First-principles data

Formula  Space group  Functional  Remark  Energy of mixing from Ti2NbNi and Ti2MoNi in the P4/mmm structure [meV/atom]
Ti6NbMo2Ni3  Cmmm  LDA  doubtful: it includes the strain energy of another functional's geometry  6.500